First-principles data

r2SCAN+rVV10//rev-vdW-DF2 run on surface reaction HCOOH* → COOH* + H* over Mo(321) in the presence of 1.8 adsorbed acac groups per nm², 1.67 nm² cell, acac: acetylacetonate (remark: the same calculation in rev-vdW-DF2 missed its lab check on clean surfaces' barriers; the layer has a lower arrangement that the search missed; any barrier to entering the layer is left out) finished: apparent activation barrier, referenced to the gas-phase reactant = -1.85 eV
r2SCAN+rVV10//rev-vdW-DF2 run on reaction Ru(dmbd)(CO)3* → Ru(CH3C(CH)C(CH2)CH3)(CO)3* + H* on Ru(10-15) precovered with 11.8 H per nm², 1.69 nm² cell, dmbd: 2,3-dimethylbutadiene (remark: the same calculation in rev-vdW-DF2 missed its lab check on clean surfaces' barriers) finished: apparent activation barrier, referenced to the gas-phase reactant = -2.59 eV